DFT results

Formula & Space group & Case & Method & Remark & Electron affinity [eV] & experiment \\
\hline
CuBiO3 & - & (001) film, about 13 Å thick (on the ordered crystal's own axes), with As for the outermost Bi & PBEsol+D3(BJ) & - & 6.0 & - \\
Pb3SSeTe & C2/m & (110) surface, 12.4 Å film & r²SCAN & - & 3.5 & - \\
Mg2SSe & Pmmn & (010) surface, 5.3 Å film & HSE06 & - & 2.5 & - \\
AlInAsSb(110) surface & Pmn2$_1$, #31 & 11.2 Å film & N12-SX & - & 3.5 & - \\
NiSrF$_4$ & - & (010) slab, about 7 Å thick (on the ordered crystal's own axes) & HSE06 & not the ground state & 2.5 & - \\
Al$_2$Mg$_2$S$_3$Te$_2$ & P$\bar{3}$m1, #164 & two-dimensional crystal, 2 layers & rev-vdW-DF2 & - & 3.2 & - \\
Cd$_2$MgSTe$_2$(010) surface & Imm2, #44 & 13.2 Å film & r²SCAN & - & 3.8 & - \\
ZrKF$_5$(001) surface & Immm, #71 & 13.7 Å film & r²SCAN & - & 3.2 & - \\
Ca$_2$NF(001) surface & Fd$\bar{3}$m, #227 & 12.3 Å film & GGA-PBEsol & - & 1.5 & - \\
Hf$_3$S$_5$Te & P31m, #157 & two-dimensional crystal, 1 layer & mBEEF & - & 5.1 & - \\
ZnMgSi$_2$O$_6$(001) surface & C2/c, #15 & 7.4 Å film & GGA-PBEsol & - & 3.8 & - \\
HfSr$_2$S$_4$(100) surface & Pbam, #55 & 10.9 Å film & rev-vdW-DF2 & - & 4.0 & - \\
Al5As2Sb3 & Cm & (010) surface, 6.3 Å film & r²SCAN & - & 4.9 & - \\
Ge$_3$Si(010) surface & Pmc2$_1$, #26 & 6.9 Å film, hydrogen-capped & GGA-PBEsol & - & 3.5 & - \\
HgCd$_2$S$_3$(010) surface & Cmc2$_1$, #36 & 3.6 Å film & r²SCAN & - & 3.9 & - \\
OSSb$_{2}$Se & C2/m, No. 12 & nanosheet, N = 2 layers & LDA & - & 3.8 & - \\
Sb$_2$SeTe$_2$ & P2/m, #10 & two-dimensional crystal, 2 layers & rVV10 & - & 4.8 & - \\
shcherbinaite (V$_2$O$_5$) & - & (100) surface plane, 3.5 Å film & LDA & - & 5.6 & V2O5 (Pmmn): electron affinity = 6.46 eV \\
YBiO3 & R-3 & (0001) surface, 9.8 Å film & GGA-PBEsol & - & 3.6 & - \\
TlLi$_2$AsI$_6$ & - & (11$\bar{2}$0) slab, about 11 Å thick (on the ordered crystal's own axes) & LDA & - & 4.6 & - \\
Pb2CdSeTe2 & P3m1 & (11-20) surface, 8.7 Å film & HISS & - & 3.7 & - \\
double perovskite OsCoSr$_2$O$_6$(100) surface & I4/m, #87 & 11.0 Å film & r²SCAN & doubtful: the run may have ended in a false, metastable or unconverged electronic or spin state & 4.5 & - \\
CdNa$_2$GeO$_4$(100) surface & I$\bar{4}$, #82 & 12.8 Å film & GGA-PBEsol & - & 4.3 & - \\
CdK$_2$GeSe$_4$(001) surface & I$\bar{4}$2m, #121 & 13.6 Å film & r²SCAN & - & 5.4 & - \\